compound; symmetry; case; functional; remark; result
P2Se; P21/m; (001) in-plane biaxial strain of +1.5%, no out-of-plane cell relaxation; rVV10; -; "strain energy 3.184 meV atom⁻¹; average in-plane stress (tensile positive) 1.453 GPa"
Tl3TeBr; C2/m; +1.5% biaxial strain in the (100) plane; r2SCAN meta-GGA; -; "strain energy 0.910 meV atom⁻¹; average in-plane stress (tensile positive) 0.237 GPa"
Sr2SnI6; C2/m; +1.5% biaxial strain in the (001) plane; PET-OMat-S+D3(BJ) (machine-learned potential); -; "strain energy 1.389 meV atom⁻¹; average in-plane stress (tensile positive) 0.325 GPa"
SrClBr; R-3m; +0.5% (11-20) biaxial strain; DFT-LDA; -; "strain energy 0.178 meV atom⁻¹; average in-plane stress (tensile positive) 0.254 GPa"
CdAlGaSe3Te; P1; +3% biaxial strain in the (100) plane, other dimensions held; r2SCAN+SOC; -; "strain energy 13.19 meV atom⁻¹; average in-plane stress (tensile positive) 2.364 GPa"
In5AlAs2Sb4; P3m1; -2% (0001) biaxial strain; DFT (PBEsol); -; "strain energy 7.781 meV atom⁻¹; average in-plane stress (tensile positive) -2.034 GPa"
BaSr2ZnSi2O8; P-3m1; (11-20) in-plane biaxial strain of -2.25%, no out-of-plane cell relaxation; DFT (PBEsol); -; "strain energy 12.36 meV atom⁻¹; average in-plane stress (tensile positive) -7.220 GPa"
barium carbonate; R3m; -1% (0001) biaxial strain; rev-vdW-DF2; -; "strain energy 0.967 meV atom⁻¹; average in-plane stress (tensile positive) -0.992 GPa"
tungsten trioxide; P-421m; -1.5% (100) biaxial strain; r2SCAN+rVV10; doubtful: the cells may differ in a second way, such as a distortion that only some of them made, so their differences needn't come from the stated change; strain energy -3.971 meV atom⁻¹
InGaAl2N4; I-4; -1.5% (001) biaxial strain; MS0; -; "strain energy 5.268 meV atom⁻¹; average in-plane stress (tensile positive) -4.404 GPa"
Pb5SeTe4; C2/m; +3% biaxial strain in the (010) plane, other dimensions held; DFT-LDA; -; "strain energy 20.33 meV atom⁻¹; average in-plane stress (tensile positive) 3.178 GPa"
RbLiCd3O4; Cm; uniaxial strain ε = -0.5% along [010]; r2SCAN meta-GGA; -; "strain energy 0.085 meV atom⁻¹; σ_uniaxial (tensile > 0) -0.361 GPa"
ScO2; P-1; +3% uniaxial strain along [001], other dimensions held; MACE-MPA-0 (machine-learned potential); -; "strain energy 5.458 meV atom⁻¹; σ_uniaxial (tensile > 0) 4.824 GPa"
Li6YLuAs4; C2/m; (100) in-plane biaxial strain of +3%, no out-of-plane cell relaxation; DFT (PBEsol); -; "strain energy 13.77 meV atom⁻¹; average in-plane stress (tensile positive) 4.139 GPa"
LaBiO2Se; P21/m; uniaxial strain ε = -3% along [001]; DFT (PBEsol); -; "strain energy 6.413 meV atom⁻¹; σ_uniaxial (tensile > 0) -3.272 GPa"
Sn2Ge7Si3; P3m1; shear strain of +1.5% between the [1-100] and [11-20] directions; r2SCAN+SOC; -; "strain energy 0.811 meV atom⁻¹; shear stress τ 0.728 GPa"